| Crystal | Space group | Case | Method | DOS within ~0.2 eV of E_F [states/eV per atom] | Elastic strain energy [meV per atom] | Mean in-plane stress (negative in compression) [GPa] |
|---|---|---|---|---|---|---|
| Ti₃GaC | #221 | (001) plane strained biaxially by +3% | HSE06 | 0.498 | 29.47 | 10.46 |